Simulation summary

MoNiP$_2$ [P-3m1] was studied in r²SCAN+rVV10, where its cell volume per atom equals 13.3 Å^3/atom.
Within r²SCAN+DMFT at 600 K with J = 0.65 eV and a fixed double counting, Fe$_3$CoAl$_4$ [P4/mmm] (j: 0.65, double counting: fixed, bands: r2scan, kelvin: 600) is found to have a magnetic-ion character at the poorer band edge in DMFT, set to 0 if gapless or if a wide band determines the gap of 0.00 %.